DFT results

According to rev-vdW-DF2, the dissociation of adsorbed Hacac into adsorbed acac and H on Rh(211) (Hacac: acetylacetone (enol), acac: acetylacetonate) has a O-H distance in the transition state (breaking bond) of 1.37 Å, a magnitude of the transition state's imaginary frequency (rigid slab) of 1224 cm-1, a net Bader charge on the adsorbate in the transition state of -0.41 e and a zero-point correction to the forward barrier of -0.20 eV.
At the RPBE//r2SCAN+rVV10 level, a rearranged form of amorphous Si3N4 with NH2 and NH, after adsorbing 6.9 HCl per nm² (1.16 nm² cell) (remark: a rebuilt layer, which a real surface needn't reach; one patch of a glass that a learned potential made) shows a shift of the vacuum level from the unmodified surface (against the potential deep in the slab) of 0.78 eV.
At the ωB97M-V//r2SCAN+rVV10 level, the reaction O-H* + HfCpCl3 → O-HfCl3* + CpH (HfCpCl3 = trichloro(cyclopentadienyl)hafnium) on hydroxylated m-ZrO2(-111), bridging OH coverage 4.5 nm⁻² (1.33 nm² cell) (remark: not checked against measurements) shows a reaction energy (from the separated reactants to the adsorbed products) of -2.36 eV, a reaction energy (from the separated reactants to the separated products) of -1.80 eV and a desorption energy of the gaseous product of 0.55 eV.
According to r2SCAN+rVV10, Ce-substituted Pbca Hf0.5Zr0.5O2 (antipolar orthorhombic), Ce/(all cations) = 37.5% (stress-free, one quasi-random Ce12Hf10Zr10O64 cell) has a volume per cation site of 36.30 Å³.
According to r2SCAN, an unsupported 4.03-nm-thick nanosheet with (111) faces, made of Ag (space group Fm-3m) (17 atomic layers, 300 K, current along [1-21]) (remark: not checked against measurements) has a ballistic conductance per width of 43.5 G₀/nm, a ballistic conductance per cross-sectional area of 0.837 ×10¹⁵ S/m², a ratio to the bulk's ballistic conductance per area of 0.964 and a ratio to the bulk's conductivity (at the same constant relaxation time) of 0.941.
At the HSE06 level, a vacancy of W beside an adatom of H in free-standing monolayer 2H-WSe2 (remark: a charge is only barely stable) shows a highest stable charge of 1 e and a lowest stable charge of -2 e.
At the rev-vdW-DF2//r2SCAN+rVV10 level, the reaction Ru(dmpd)2 → C14H21Ru* + H* (by C-H scission; Ru(dmpd)2 = bis(2,4-dimethylpentadienyl)ruthenium) on amorphous WO3 with 4.1 OH per nm² (a model of tungsten's native oxide) (1.46 nm² cell) (remark: not checked against measurements; one patch of a glass that a learned potential made) shows a reaction energy (from the separated reactants to the adsorbed products, with the surface annealed) of 0.61 eV.
At the CCSD(T)//ωB97X-D3(BJ) level, the gas-phase dissociative electron attachment e⁻ + AsOBr3 → AsBr3 + O⁻ (remark: not checked against measurements) shows a thermochemical threshold energy at 0 K of 1.76 eV.
According to r2SCAN+rVV10, Lu-doped monoclinic ZrO2 (P21/c) with Lu on 6.25% of cation sites and charge-compensating vacancies on 1.56% of O sites (stress-free, one quasi-random Zr30Lu2O63 cell) has a monoclinic angle of 99.2 degrees and a volume per cation site of 35.26 Å³.
At the PBEsol level, polar orthorhombic (Pca21) ZrO2 with Y on 6.25% of the cation sites, compensating vacancies on 1.56% of the O sites and uncompensated vacancies on 1.56% of the O sites (stress-free, one quasi-random Zr30Y2O62 cell, single domain, axis 1 the long one and 3 along the polarization as counted from fluorite) (remark: not checked against measurements) shows a piezoelectric constant e33 of -1.49 C/m², a piezoelectric constant e31 of -0.76 C/m², a piezoelectric constant e32 of -1.46 C/m², a piezoelectric constant e15 of -0.10 C/m² and a piezoelectric constant e24 of 0.82 C/m².
At the a mean-field microkinetic model on optB88-vdW//rev-vdW-DF2 (worse than guessing on published processes) level, thermal ALD of RuSi on Ru/Si-terminated CsCl-type RuSi(110) from RuCl4, then Si2H6 (doses: 10 Pa for 2 s then 100 Pa for 10 s, with 5 s purges) (remark: this model missed its lab check; growth from the precursor alone may be false; some by-products' volatility is assumed; self-limited growth, off the film's composition) shows a net Ru growth per cycle (100 °C) of 4.6 atoms/nm², a net Si growth per cycle (100 °C) of 6.9 atoms/nm², a net Ru growth per cycle (200 °C) of 7.6 atoms/nm² and a net Si growth per cycle (200 °C) of 11 atoms/nm².
At the r2SCAN level, an O atom (bonded to 3 Ga; 3.95 Å from the defect) at interstitial H (charge -1; as a hydroxyl; nearest metals Ga at 2.4 Å, Ga at 2.4 Å, In at 2.5 Å, In at 2.6 Å and Ga at 3.0 Å) in a-In-Ga-O (cation ratio In:Ga = 1:5) (remark: not checked against measurements; a learned potential made the glass; metals trap two of the electrons, and in HSE06 such forms are almost never as stable as charge +1; without the cell's charged background, about 0.2 eV higher per unit of positive charge; with the core hole its sign may differ) shows an initial-state O 1s binding-energy shift (relative to its element's mean in the defect-free film) of -0.13 eV and an initial-state O 1s binding-energy shift (relative to the same atom without the defect) of -0.19 eV.
At the r2SCAN+rVV10 level, the reaction HfCp(OMe)3 → Hf(C5H5)(OMe)2* + OMe* (HfCp(OMe)3 = (cyclopentadienyl)trimethoxohafnium) on a-TiO2 with an OH site density of 4.1 sites/nm² (1.46 nm² cell) (remark: this method missed its lab check on barriers; one patch of a glass that a learned potential made; the saddle may be that of another motion) shows an activation barrier (from the adsorbed state) of 0.67 eV and a transition-state energy (relative to the separated reactants) of -1.72 eV.
According to HSE06-D3(BJ)//r2SCAN+rVV10, an inhibitor layer of (diethylamino)trimethylsilane (bound by SiMe3(NEt2) + H* → SiC3H9* + C4H11N) on a-HfO2 with an OH site density of 6.7 sites/nm² (1.19 nm² cell) (remark: r2SCAN+rVV10 missed its lab check on layers' densities and losses; one patch of a glass that a learned potential made) has a saturation coverage (until sites run out or further molecules gain over 0.5 eV less than the first) of 3.3 molecules per nm².
According to ωB97M-V//ωB97X-D3(BJ), gaseous Al(OH)3 (name: trihydroxoaluminium) has a O 2p share of the orbital emptied by vertical ionization of 98 % and a root-mean-square radius of the orbital emptied by vertical ionization of 1.8 Å.
At the PBEsol ΔSCF on r2SCAN+rVV10 geometries level, a C atom (in C3H9HfO3; bonded to 3 H and O; one of 3 alike) of the adsorbed product of the step O-H* + Hf(OMe)4 → O-Hf(OMe)3* + MeOH on hydroxylated α-Al2O3(0001), with 15.3 bridging OH per nm² (coverage 0.73 per nm²) (remark: its lab check passed, but had no case like this; the product may have lower forms) shows a core-level C 1s binding energy (from the vacuum level of the adsorbate-free surface, calibrated to one measured line) of 290.33 eV.
According to ωB97M-V//PBE0-D3(BJ), the gas-phase reaction TeHPh → TeH + Ph (remark: not checked against measurements; spin-orbit coupling is treated only roughly) has a bond dissociation enthalpy at 298 K of 259.8 kJ/mol, a Gibbs energy of reaction at 298 K and 1 bar of 217 kJ/mol, a Gibbs energy of reaction at 500 K and 1 bar of 187 kJ/mol and a Gibbs energy of reaction at 700 K and 1 bar of 158 kJ/mol.
According to r2SCAN ΔSCF on r2SCAN+rVV10 geometries, a Hf atom (bonded to 4 O, and to N of the surface) of intact adsorbed Hf(OMe)4 on bare TiN(100) (coverage 0.86 per nm²) (remark: not checked against measurements; less sure for a transition metal in a compound) has a core-level Hf 4f7/2 binding-energy shift (relative to Hf bonded to 4 O in gaseous Hf(OMe)4, after adding the adsorbate-free surface's work function) of -2.84 eV, an initial-state part of the Hf 4f7/2 shift (relative to Hf bonded to 4 O in gaseous Hf(OMe)4, after adding the adsorbate-free surface's work function) of 0.26 eV and a final-state (screening) part of the Hf 4f7/2 shift (relative to Hf bonded to 4 O in gaseous Hf(OMe)4, after adding the adsorbate-free surface's work function) of -3.10 eV.
According to PBE0-D3(BJ)//ωB97X-D3(BJ), the gas-phase ion-pair formation e⁻ + hfac → CF3CCHC(O)CF3⁺ (rearranged) + O⁻ + e⁻ (parent molecule: the neutral radical of the hexafluoroacetylacetonato ligand) (remark: not checked against measurements) has a thermochemical threshold energy at 0 K of 12.36 eV.
At the scalar-relativistic MP2 level, a free pair of neutral aluminum and iron atoms (lowest electronic state found, head-on collision, by centre-of-mass energy) (remark: not checked against measurements; less sure, as one determinant describes the pair poorly; far from CCSD(T), as second order isn't enough) shows a distance of closest approach (at 10 eV) of 1.344 Å.
At the HSE06 ΔSCF on r2SCAN+rVV10 geometries level, a surface O atom (bonded to H and Zn, and to Al of the adsorbate; 1.5 Å below the adsorbate-free surface's top heavy atom) beside reacted AlEt3 (split into C4H10Al (on O) and C2H5 (on Ga)) on InGaZnO4 (amorphous, 6.9 surface OH per nm²) (coverage 0.86 per nm²) (remark: its lab check passed, but had no case like this; one small patch, and a learned potential made the glass; the surface is metastable, as it has a lower form; other products may be lower) shows a core-level O 1s binding energy (from the vacuum level of the adsorbate-free surface, calibrated to one measured line) of 536.73 eV and a core-level O 1s binding-energy shift (relative to the substrate's own line) of 2.19 eV.
At the r2SCAN+rVV10 level, interstitial H in rhombohedral Sb2Te3 (space group R-3m) shows a Bader charge of the H atom (defect charge +1) of -0.08 e and a Bader charge of the H atom (defect charge -1) of -0.33 e.
At the r2SCAN with half a core hole level, an O atom (neighbours In at 2.06 Å (which has 6 O), In at 2.08 Å (6 O), In at 2.11 Å (6 O)) in a-In–Ga–Zn–O with cation ratio In:Ga:Zn = 4:1:1 (defect-free, quenched sample 3, 1 eV broadening, energy scale calibrated to ZnO's measured peak) (remark: not checked against measurements; a learned potential made the glass) shows a peak cross-section of the O K-edge absorption (1st of 2 peaks) of 0.76 Mb and a peak cross-section of the O K-edge absorption (2nd of 2 peaks) of 1.13 Mb.
At the CCSD(T)//ωB97X-D3(BJ) level, O⁺ fragment ion production via e⁻ + SbO2F → SbOF + O⁺ + 2e⁻ in the gas phase (remark: not checked against measurements) shows a thermochemical threshold energy at 0 K of 15.69 eV.